Calculated properties

When GaN (P63mc) is measured, the defect level above the valence band is 0.6 eV (for As, donor-like state, approximate value). According to DD-r2SCAN, an As_N center in wurtzite GaN (P6_3mc, hexagonal) (global-minimum configuration found for each charge state) (remark: not checked against measurements) has a (0/+1) defect level above the top of the valence band of 0.65 eV, a dε(+1/0)/dP, referenced to the VBM of 1 meV/GPa and a ∂(E_CBM − ε(+1/0))/∂P of 37 meV/GPa.
According to r²SCAN, the Σ65 (810)[001] symmetric tilt grain boundary in fcc Rh (remark: not checked against measurements) has a work of separation of the interface of 3.96 J m⁻².
At the r2SCAN+rVV10 level, a surface O atom (bonded to 2 H and Zr; donating an H bond to Br; 1.0 Å above the adsorbate-free surface's top heavy atom) beside reacted HBr (split into Br (on Zr) and H (on O)) on hydroxylated monoclinic ZrO2(-111), with 4.5 bridging OH per nm² (coverage 0.75 per nm²) (remark: other products may be lower) shows a shortest O–H bond of 0.97 angstrom, a distance from O to its farthest bonded H neighbor of 0.99 angstrom, a bonded O–Zr distance of 2.31 angstrom and a H-to-acceptor separation in the H bond donated to bromine of 2.29 angstrom.
According to HISS, an interstitial H2O (molecular or as 2 OH) in a-In-Ga-Zn-O with In:Ga:Zn = 2:1:3 (at a site beside a void where it rests at charge 0 as two hydroxyls, with O bonded to Zn at 2.03 Å, Zn at 2.23 Å, In at 2.27 Å, and O bonded to Ga at 1.89 Å, Zn at 1.99 Å, Zn at 2.20 Å) (remark: a learned potential made the glass; not checked against measurements, and a related check on crystals missed; one site in one model; includes a lasting rearrangement of the glass) has an energy of two hydroxyls relative to the intact molecule of -2.10 eV.